| Formula | Symmetry | System | Functional | Remark | Result |
|---|---|---|---|---|---|
| blue gold (AuIn2) | - | mercury substituting for indium, 1/16 substitution | r2SCAN | - | D(E) averaged from about 0.4 eV below to about 0.4 eV above EF 0.316 states/eV per atom |
| MgZrRhZn | F-43m | tin substituting for magnesium, 1/8 substitution | OFR2 | - | D(E) averaged from about 0.4 eV below to about 0.4 eV above EF 0.590 states/eV per atom |
| Hf2TiNbSi8 | C222 | Ta substituting for Hf, 1 in 8 | HSE06 | - | D(E) averaged from about 0.4 eV below to about 0.4 eV above EF 0.194 states/eV per atom |
| Ru2InSn | P4/mmm | neutral missing indium atom, periodic cell with 32 atoms | HSE06 | doubtful | D(E) averaged from about 0.4 eV below to about 0.4 eV above EF 0.409 states/eV per atom |
| Sr2Au4ZnGe3 | P-4m2 | - | r²SCAN+D3(BJ)-ATM | - | D(E) averaged from about 0.4 eV below to about 0.4 eV above EF 0.385 states/eV per atom |
| ZrIr5 | P2/m | - | PBEsol | - | D(E) averaged from about 0.4 eV below to about 0.4 eV above EF 0.831 states/eV per atom; Voigt–Reuss–Hill shear modulus 182.3 GPa; polycrystalline Young's modulus (Hill) 459.2 GPa; Poisson's ratio νH in the Hill approximation 0.260; polycrystalline P-wave velocity 5.357 km s⁻¹; aggregate shear-wave velocity VS 3.052 km s⁻¹ |
| Au3Ag2 | I4/mmm | neutral silver antisite on the gold site (next to 8 Ag and 4 Au), periodic cell with 25 atoms | HSE06 | - | D(E) averaged from about 0.4 eV below to about 0.4 eV above EF 0.214 states/eV per atom |
| CoSi | P21/c | - | HISS | - | D(E) averaged from about 0.4 eV below to about 0.4 eV above EF 0.099 states/eV per atom |
| In3AlAsSb3 | P3m1 | neutral arsenic antisite on the antimony site (site 1 of 3), periodic cell with 32 atoms | r2SCAN | - | D(E) averaged from about 0.4 eV below to about 0.4 eV above EF 0.046 states/eV per atom |
| Ca2Pt2SiGe5 | Amm2 | - | r2SCAN | - | D(E) averaged from about 0.4 eV below to about 0.4 eV above EF 0.300 states/eV per atom |
| Sc4SnN2S | P-6m2 | neutral nitrogen antisite on the sulfur site, periodic cell with 32 atoms | SCAN | - | D(E) averaged from about 0.4 eV below to about 0.4 eV above EF 0.329 states/eV per atom |
| CrIr2Rh | I-4m2 | - | vdW-DF-cx | - | D(E) averaged from about 0.4 eV below to about 0.4 eV above EF 0.995 states/eV per atom; spin polarization near the Fermi level 19.35 %; largest atomic spin magnetic moment 1.469 Bohr magnetons |
| Hf3TiSe5Te3 | P3m1 | - | r2SCAN | - | D(E) averaged from about 0.4 eV below to about 0.4 eV above EF 0.256 states/eV per atom |
| Zr6NiCl15 | Im-3m | S substituting for Cl (site 1 of 2), 1 in 30 | PBEsol | - | D(E) averaged from about 0.4 eV below to about 0.4 eV above EF 0.283 states/eV per atom |
| Mg2Pt9Ag | P4/mmm | In substituting for Mg, 1 in 8 | HSE06 | - | D(E) averaged from about 0.4 eV below to about 0.4 eV above EF 0.623 states/eV per atom |
| W2MoCrN4 | P-6m2 | neutral missing tungsten atom, periodic cell with 32 atoms | r2SCAN | - | D(E) averaged from about 0.4 eV below to about 0.4 eV above EF 0.501 states/eV per atom |